compound & functional & remark & result \\
\hline
tetragonal WO$_3$ (001) with a cubic Nb$_3$Au (100) overlayer & r2SCAN+rVV10 & - & shortest interatomic distance across the interface 2.09 angstrom; interface dipole potential step ΔV -1.52 eV \\
Pbcn MgTe2O5(010) on I4/mmm Ba2PbO4(112) & r2SCAN+rVV10 & - & work of interfacial separation 1.36 J m-2; shortest interatomic distance across the interface 1.98 angstrom; interface dipole potential step ΔV 1.40 eV \\
cubic Ge (100) with a monoclinic Sr$_2$Ru$_3$O$_{10}$ (10$\bar{1}$) overlayer & r2SCAN+rVV10 with HSE06 band edges & this method failed a lab check: a barrier's change between two metals on one substrate & Schottky barrier height for electrons 0.76 eV; Schottky barrier height for holes -0.09 eV \\
amorphous SiO$_2$/largely crystalline HfO$_2$ carrying 10.9×10¹⁴ cations/cm² of Nb oxide as a layer & r²SCAN & a learned potential made the glass; this method failed its lab check & ΔV$_T$ -0.447 V; thickness added by the inserted layer 5.015 angstrom; energy relative to the crystalline oxide, normalised per cation 0.113 eV \\
junction between Zn$_{0.625}$Mg$_{0.375}$S$_{0.1875}$Te$_{0.8125}$ and CdSe (substrate: GaSb(001)) & HSE06 + spin-orbit coupling & - & CBO (CdSe relative to Zn$_{0.625}$Mg$_{0.375}$S$_{0.1875}$Te$_{0.8125}$) -1.117 eV; VBO (Zn$_{0.625}$Mg$_{0.375}$S$_{0.1875}$Te$_{0.8125}$ relative to CdSe) 0.406 eV; computed band gap E$_g$ of Zn$_{0.625}$Mg$_{0.375}$S$_{0.1875}$Te$_{0.8125}$ 2.099 eV; computed band gap E$_g$ of CdSe 1.388 eV \\
cubic CaF$_2$ (110)/monoclinic Ba$_2$TiO$_4$ (10$\bar{1}$) interface & r2SCAN+rVV10 with HSE06 band edges & - & VBO (CaF$_2$ relative to Ba$_2$TiO$_4$) -2.91 eV; CBO (CaF$_2$ relative to Ba$_2$TiO$_4$) 0.82 eV \\
cubic SnTe (100) with an orthorhombic TiSi (210) overlayer & r2SCAN+rVV10 & this method failed a lab check: work of separation & work of interfacial separation 0.96 J m-2 \\
junction between In$_{0.5}$Ga$_{0.5}$As and AlAs$_{0.5625}$Sb$_{0.4375}$ (substrate: AlAs$_{0.5625}$Sb$_{0.4375}$(001)) & HSE06 + spin-orbit coupling & - & CBO (AlAs$_{0.5625}$Sb$_{0.4375}$ relative to In$_{0.5}$Ga$_{0.5}$As) 0.797 eV; VBO (In$_{0.5}$Ga$_{0.5}$As relative to AlAs$_{0.5625}$Sb$_{0.4375}$) 0.103 eV; computed band gap E$_g$ of In$_{0.5}$Ga$_{0.5}$As 0.654 eV; computed band gap E$_g$ of AlAs$_{0.5625}$Sb$_{0.4375}$ 1.554 eV \\
orthorhombic InGaN$_2$ (110) [wurtzite (10-10)]/monoclinic Te$_2$O$_5$ (001) interface & r2SCAN+rVV10 with HSE06 band edges & - & VBO (InGaN$_2$ relative to Te$_2$O$_5$) 1.34 eV; CBO (InGaN$_2$ relative to Te$_2$O$_5$) -0.40 eV \\
rhombohedral GaGeTe (0001) with a cubic Ni (111) overlayer & r2SCAN+rVV10 & - & shortest interatomic distance across the interface 2.64 angstrom; interface dipole potential step ΔV 0.93 eV \\
Ag(001) on IrSi(011) (MnP structure) & r2SCAN+rVV10 & - & work of separation (WoS) 2.31 J m-2; work of adhesion (limited to the metal's work of cohesion) 2.31 J m-2; contact angle (CA) 39 deg; interfacial separation 1.80 angstrom \\
rhombohedral CaPdF$_6$ (01$\bar{1}$2) with a monoclinic NbSb$_2$ (001) overlayer & r2SCAN+rVV10 & - & shortest interatomic distance across the interface 1.95 angstrom; interface dipole potential step ΔV -3.79 eV \\
TiO$_2$ (112) (I4$_1$/amd) with a tetragonal SnO (001) overlayer & r2SCAN+rVV10 & - & work of interfacial separation 0.48 J m-2; shortest interatomic distance across the interface 2.84 angstrom; interface dipole potential step ΔV -1.12 eV \\
YGa on top of c-BN (110) & r2SCAN with HSE06 band edges & this method failed its lab check & Schottky barrier height for electrons 2.34 eV; Schottky barrier height for holes 3.44 eV \\
trigonal La$_2$O$_3$ (0001)/rhombohedral InSe (0001) interface & r2SCAN+rVV10 with HSE06 band edges & - & VBO (La$_2$O$_3$ relative to InSe) -0.31 eV; CBO (La$_2$O$_3$ relative to InSe) 3.84 eV \\
cubic Ti$_2$C (111) with a tetragonal Ta$_2$Si (112) overlayer & r2SCAN+rVV10 & - & work of interfacial separation 4.78 J m-2; shortest interatomic distance across the interface 2.07 angstrom; work function of Ta$_2$Si minus that of Ti$_2$C -0.92 eV \\